DFT results

r²SCAN run on N interstitial at the (101) twin boundary in MnP-type NiSi, solute coverage of one atom per 1.01 nm² (remark: not checked against measurements) finished: lowest segregation energy relative to an interstitial site in bulk NiSi (negative = favored) = -1.63 eV